Computed values

formula & space group & case & functional & remark & result \\
\hline
α-quartz GeO$_{2}$ & - & vanadium dopant on a Ge site & DD-RSH-CAM & - & minimum V–O interatomic distance in charge state +1 1.66 Å; displacement of V from the lattice site in charge state +1 0.01 Å; minimum V–O interatomic distance in charge state 0 1.75 Å; displacement of V from the lattice site in charge state 0 0.02 Å; minimum V–O interatomic distance in charge state -1 1.86 Å; displacement of V from the lattice site in charge state -1 0.07 Å \\
cubic Sc2O3 & Ia-3 & vanadium (V, which isn't a vacancy) on Sc's site, on the 24d site with 6 O neighbours at a mean 2.12 Å & DD-RSH-CAM & this charge state isn't settled & minimum V–O interatomic distance in charge state -1 2.15 Å; displacement of V from the lattice site in charge state -1 0.01 Å; minimum V–O interatomic distance in charge state -2 2.09 Å; displacement of V from the lattice site in charge state -2 0.23 Å; minimum V–O interatomic distance in charge state -4 2.03 Å; displacement of V from the lattice site in charge state -4 0.59 Å \\
rhombohedral BaTiO$_{3}$ & - & vanadium dopant on a Ba site & DD-RSH-CAM & this charge state isn't settled & minimum V–O interatomic distance in charge state +3 1.76 Å; displacement of V from the lattice site in charge state +3 1.19 Å; minimum V–O interatomic distance in charge state +2 1.82 Å; displacement of V from the lattice site in charge state +2 1.25 Å; minimum V–O interatomic distance in charge state +1 1.94 Å; displacement of V from the lattice site in charge state +1 1.14 Å \\